| Compound | System | Theory | Remark | Electron affinity [eV] |
|---|---|---|---|---|
| LuNbN2Br2 | sheet, on the lattice of ScNbN2Br2 | TPSS | doubtful | 5.74 |
| In2Sb4Te9 | 2D form | HSEsol | - | 4.77 |
| ordered SnGePI0.5Br0.5 | 2D form | HSE06 | doubtful | 4.08 |
| ZrMo2O8 | 2D form | r2SCAN | - | 5.52 |
| Ge2SSe3 | sheet, on the lattice of Sn2SSe3 | PBEsol | - | 6.08 |
| Cr2F3Cl3 | sheet, +1.6% uniaxial strain in its plane, at right angles to a shortest lattice vector | PBE | doubtful | 4.62 |
| BN | sheet | PBE | - | 1.29 |
| GaSe | 2D form | PBEsol | - | 3.76 |